Within r2SCAN+rVV10, ZrPtSSe3 (P3m1, trigonal) (+2.25% biaxial (0001) strain at constant perpendicular cell length) is found to have a calculated band gap E_g of 0.42 eV.

GaAlB3N5 (R3m, rhombohedral) (5 GPa) was studied in HSE06 hybrid DFT, where its calculated band gap E_g equals 3.64 eV.